Calculated properties

Task: estimate the RPBE//rev-vdW-DF2 result for the splitting of surface-bound SiHOCH(CH2N(CH3)2)(CH3) into surface-bound SiOCH(CH2N(CH3)2)(CH3) and one hydrogen adatom on the (111) face of nickel (remark: not checked against measurements).
Answer: energy change of the surface reaction, each species adsorbed on its own -0.36 eV

Q: What does r²SCAN + Boltzmann transport with a constant relaxation time give for MgNi2-type Zn2Nb (r2SCAN-relaxed structure) (remark: this method missed its lab check on Hall coefficients for a constant mean free path; the mean Hall coefficient's sign depends on the scattering that is assumed)?
A: The ordinary low-field Hall coefficient R_H for B ∥ a at 295 K (negative for electrons) is -0.742 ×10⁻¹⁰ m³/C, the low-field ordinary Hall coefficient R_H at 295 K for B ∥ c is -6.12 ×10⁻¹⁰ m³/C and the directional mean of the ordinary Hall coefficient for ω_cτ ≪ 1 at 295 K (R_H < 0 for electrons) is -2.53 ×10⁻¹⁰ m³/C.